Simulation summary

r²SCAN on r²SCAN+rVV10 geometries run on Ce-for-Hf substitution at the (100)-plane 180° ferroelectric domain wall in o-phase (Pca2_1) HfO2, tetragonal mode in phase across the wall, in-register polar layers, 0 charge state, defect position (0, 0, 0) in nonpolar parent cell units, one defect every 51 Å² of wall, non-crossing wall motion (O within its cation tetrahedron) (remark: not checked against measurements; depends on the cell's width) finished: clean-wall barrier for an equal wall area = 0.321 eV
r²SCAN on r²SCAN+rVV10 geometries run on O vacancy at the 180° domain boundary on the (010) plane in polar Pca2₁ Hf0.5Zr0.5O2, with the tetragonal pattern reversed and the polar layers in register, which is locally Pbca, cations ordered in planes that alternate along c, at +1% biaxial strain across the polar axis, charge +2, defect at (0.25, 0.75, 0.25) of the non-polar parent's cell, 3-fold O site, one defect per 53 Å² of wall, wall moving with oxygen crossing the cation plane (remark: not checked against measurements) finished: clean-wall barrier for an equal wall area = 0.820 eV
r²SCAN+rVV10 run on W-for-Hf substitution at the (010)-plane 180° ferroelectric domain wall in o-phase (Pca2_1) Hf0.5Zr0.5O2, tetragonal distortion in antiphase across a Pbca-like boundary, polar layers not offset, cation planes alternating along the c axis, net charge +2, defect at nonpolar parent coordinates (0, 0, 0), 53 Å² of boundary per defect, boundary motion with O traversing the cation plane (remark: not checked against measurements) finished: clean-wall barrier for an equal wall area = 0.743 eV
r²SCAN on r²SCAN+rVV10 geometries run on Sc_Al–V_N complex at the 180° (21-30) domain wall in wurtzite AlN, an IDB* broken by a kink at every 2.5 cells, which steps forward by shifting these kinks along, carrying one defect of charge +1 on every 82 Å² of wall, placed at (0.333, 0.667, 0) and (0.667, 0.333, 0) in the cell of the non-polar parent (remark: not checked against measurements) finished: clean-wall barrier for an equal wall area = 1.027 eV
LDA on r²SCAN+rVV10 geometries run on dopant–vacancy pair (Fe on Ti, vacancy on O) at the 180° domain wall parallel to (100) in tetragonal PbTiO3, SrTiO3 epitaxial constraint on a and b, wall area per complex 65 Å², charge state +1, constituents at (0.5, 0.5, 0.5) and (0.5, 0.5, 0) in the nonpolar reference structure, wall forced to stay flat as it advances (remark: not checked against measurements; may not be converged with the cell's length) finished: clean-wall barrier for an equal wall area = 0.360 eV
HSE06 on r²SCAN+rVV10 geometries run on Y-for-Hf substitution at the (010)-plane 180° ferroelectric domain wall in o-phase (Pca2_1) HfO2, with the tetragonal pattern reversed and the polar layers in register, which is locally Pbca, at +1% biaxial strain across the polar axis, charge -1, defect at (0, 0, 0) of the non-polar parent's cell, one defect per 53 Å² of wall, wall moving with oxygen crossing the cation plane (remark: not checked against measurements) finished: clean-wall barrier for an equal wall area = 0.973 eV
r²SCAN on r²SCAN+rVV10 geometries run on N-for-O substitution at the (010)-plane 180° ferroelectric domain wall in o-phase (Pca2_1) HfO2, with the tetragonal pattern reversed and the polar layers in register, which is locally Pbca, charge -1, defect at (0.25, 0.75, 0.25) of the non-polar parent's cell, 3-fold O site, one defect per 53 Å² of wall, wall moving with oxygen staying in its cation tetrahedron (remark: not checked against measurements) finished: clean-wall barrier for an equal wall area = 2.063 eV
HSE06 on r²SCAN+rVV10 geometries run on Ca_Al substitutional defect at the 180° DW on (21-30) in wz-AlN, IDB* wall with one kink per 2.5 unit cells, moving by kink propagation, q = -1, wall area per defect 82 Å² (remark: not checked against measurements) finished: clean-wall barrier for an equal wall area = 1.011 eV